LDA run on orthorhombic MgGeN2 (Pna21), (010) surface, 6.7 Å film finished: EA = 3.9 eV
vdW-DF2 run on ordered Hf₀.₅Zr₀.₅O₂ (001) surface (P2₁/c), film thickness 5.4 Å finished: calculated min. direct gap = 3.351 eV
PBEsol run on H4CoO2Cl2 (C2/m), Fe substituting for Co, 1 in 4 finished: calculated E_LUMO − E_HOMO = 0.000 eV
CHGNet 0.3.0 (machine-learned potential) run on Al₄Ti (001) surface (Immm), film thickness 14.0 Å finished: surface energy σ = 0.7 J/m^2
MACE-MPA-0 (machine-learned potential) run on TlCu₂Te₂ (I4/mmm), Cd incorporated on the Cu sublattice, 1 of 10 replaced finished: ΔE_sub = -0.2 eV
PBE run on ordered In₀.₇₅Ga₀.₂₅P (P4̄3m) finished: volume per atom = 25 Å³ per atom
r2SCAN+rVV10 run on BiSbSeTe₂ (R3m), freestanding sheet, 2L (remark: doubtful) finished: EA = 5.0 eV
PBE+D4 run on ordered AlP₀.₅As₀.₅ (P3m1), neutral vacancy on the Al sublattice (next to 3 As and 1 P), 36-site supercell, all Δμ = 0 relative to the elemental phases (remark: doubtful: it includes the strain energy of another functional's geometry) finished: formation enthalpy = 4.3 eV
revTPSS run on TiTa₂C₃ (Immm), neutral H interstitial, 30-site supercell, all Δμ = 0 relative to the elemental phases (remark: doubtful: it includes the strain energy of another functional's geometry) finished: formation enthalpy = 2.0 eV
PBE+D3(BJ) run on SnO (Pmn2₁), freestanding sheet, 3L finished: average distance from each atom to its closest neighbor = 2.152 Å, thickness excluding van der Waals radii = 14.16 Å, mean spacing of neighbouring layers = 5.744 Å
r2SCAN run on fcc La (001) surface (Fm3̄m), film thickness 7.7 Å finished: calculated band gap = 0.0 eV; vs measured: bulk La (fcc, Fm-3m): band gap = 0 eV (a metal, no gap)
r2SCAN+SOC run on AlY₂Si₂ (C2/m), Ga incorporated on the Si sublattice, 1 of 14 replaced finished: N(E) within ~0.4 eV of EF = 0.422 states/eV per atom